Simulation summary

According to DFT-r2SCAN, ScMgNb (P4/nmm) has an interband ε2 (0.5 eV) of 84, an interband ε2 (0.75 eV) of 60, an interband ε2 (1 eV) of 48, an interband ε2 (1.25 eV) of 36, an interband ε2 (1.5 eV) of 29 and an interband ε2 (2 eV) of 24.